Calculated properties

antiperovskite Ba3SnO (Pm-3m), -1.5% biaxial strain in the (001) plane
functional: SCAN+rVV10
energy relative to the unstrained cell: 4.223 meV/atom
mean in-plane stress, positive in tension: -1.380 GPa

Cu2ZnGeTe4 (No. 40), ε_[010] = +1.5%, uniaxial
functional: DFT-r2SCAN
energy relative to the unstrained cell: 1.280 meV/atom
uniaxial stress, positive in tension: 1.028 GPa